| Crystal | Space group | Case | Method | Remark | Result |
|---|---|---|---|---|---|
| low-density a-InGaZnO$_{4}$ (ρ = 5.24 g/cm³) | - | O atom (neighbours Ga at 1.82 Å (which has 4 O), Ga at 1.85 Å (4 O), Ga at 2.01 Å (4 O); 2.6 Å from the defect) at interstitial H (charge -1; as H on metal; nearest metals Ga at 1.6 Å, In at 2.7 Å, Ga at 2.7 Å, Ga at 2.9 Å and Zn at 2.9 Å) | r2SCAN ΔSCF | not checked against measurements; a learned potential made the glass; usually not the lowest form at this charge; without the cell's charged background, about 0.2 eV higher per unit of positive charge | core-electron binding energy shift ΔCEBE of O 1s from the O mean in the defect-free film 0.31 eV |
| interstitial O in amorphous In-Ga-Zn oxide (In:Ga:Zn = 3:1:1) | - | at a site where it rests at charge 0 as a peroxide ion, with O bonded to In at 2.16 Å, In at 2.19 Å, and O bonded to In at 2.16 Å, In at 2.19 Å, Zn at 2.48 Å | r²SCAN | a learned potential made the glass; not checked against measurements, and a related check on crystals missed; a single hole may be bound too weakly; one site in one model | defect correlation energy U_eff 0.07 eV |
| Ga in place of one Ni atom 2.0 Å below the ferromagnetic Ni(111) surface | - | - | rev-vdW-DF2 | - | height of the gallium atom over the uppermost atoms of the pristine surface -1.97 Å; deviation of the gallium atom from the regular lattice position 0.02 Å; distance from the gallium atom to its nearest nickel neighbor 2.48 Å; net charge on gallium (Bader partitioning) 0.47 e; change in the slab's magnetic moment -2.4 μB; maximal displacement magnitude among host atoms 0.05 Å |
| freestanding 1T-PtS$_{2}$ monolayer with one O adatom | - | - | dielectric-dependent range-separated hybrid r2SCAN | a charge is only barely stable | lowest-energy charge state for a mid-gap Fermi level 0.00 e; most positive stable charge state 1 e; most negative stable charge state -1 e |
| gas-phase dissociation Bi(OtBu) → Bi + OtBu | - | - | ωB97M-V//ωB97X-D3(BJ) | not checked against measurements | bond dissociation energy at 0 K 2.31 eV |
| monoclinic HfO$_{2}$ | P2$_{1}$/c | (V$_{Hf}$–H$_{i}$) defect complex, charge -1, at a 3-fold site of O, C1 symmetry, local vibrational mode: the 3rd highest of 3, shared by the defect's O and H | PBEsol at r2SCAN's lattice | its lab check passed, but had no case like this; the structure may be metastable in r2SCAN; the structure changed as it relaxed | harmonic wavenumber 850 cm⁻¹ |
| isolated Na⁰–K⁰ atom pair | - | energies in the center-of-mass system, collision at zero impact parameter, lowest state found | scalar-relativistic Hartree-Fock | not checked against measurements | r$_{min}$(E = 1000 eV) 0.4023 Å; r$_{min}$(E = 3000 eV) 0.2431 Å |
| bare Ir(111) | - | S atom (bonded to 2 H, and to Ir of the surface) of intact adsorbed H2S, coverage 0.98 per nm² | RPBE ΔSCF on r2SCAN+rVV10 geometries | not checked against measurements; at best metastable, as a reacted form is lower | S 2p3/2 binding energy shift relative to S bonded to 2 H in gas-phase H$_{2}$S, with the work function of the adsorbate-free surface added -0.93 eV |
| BeSe | F-43m | inclusion of four hexagonally stacked layers on (111), both faces together, repeated every 57 Å | r²SCAN | not checked against measurements | theoretical E$_{g}$ without the fault 3.126 eV |
| non-crystalline Al$_{2}$O$_{3}$ with 7.2 surface OH groups per square nanometer | - | reaction [C2H5O]* + Mo(PhEt)2 → [C2H5O]Mo(PhEt)* + PhEt (Mo(PhEt)2 = bis(ethylbenzene)molybdenum) at a full inhibitor layer of ethanol (bound by EtOH + OH* → C2H5O* + H2O; 5.4 per nm²), less one molecule per cell,, cell footprint 1.11 nm² | HSE06-D3(BJ)//r2SCAN+rVV10 | not checked against measurements; from a constrained structure, not a true saddle; one patch of a glass that a learned potential made; the slab has a lower form; the top may be a constrained point on the way into the layer | TS energy relative to separated reactants 2.18 eV |
| wurtzite AlN co-doped with Zn (8.33% of cation sites) and Ti (8.33% of cation sites) | - | (0001) epitaxial film, -2% biaxial strain, alloy modeled by one Al$_{40}$Zn$_{4}$Ti$_{4}$N$_{48}$ SQS | r2SCAN+rVV10 | - | average Z*$_{Born}$(N) for directions perpendicular to c -2.59 e; mean transverse (Born) effective charge Z*$_{T}$ of N for displacement and polarization along c -2.78 e |
| IrAl | Pm-3m | Cr_Ir at the (110) APB, shift vector 1/2[1-11], laterally offset from the ideal fault structure | RPBE on r2SCAN geometries | not checked against measurements | ΔE$_{seg}$ (site adjacent to the fault plane, nearest position, negative = segregation favored) -0.178 eV |